Sr3Al2O6 (space group I4/mmm) by DFT (PBEsol) => frequency of the lowest Γ-point optical mode (negative values denote imaginary frequencies) 99.23 cm⁻¹
CoPtAl6 (space group #187) by MACE-MPA-0 (machine-learned potential) => frequency of the lowest Γ-point optical mode (negative values denote imaginary frequencies) 67.02 cm⁻¹
MgMnRhPt (space group #216) by MACE-MPA-0 (machine-learned potential) => frequency of the lowest Γ-point optical mode (negative values denote imaginary frequencies) 148.5 cm⁻¹
CClN (space group #59) by HSE06+D3 => frequency of the lowest Γ-point optical mode (negative values denote imaginary frequencies) 59.24 cm⁻¹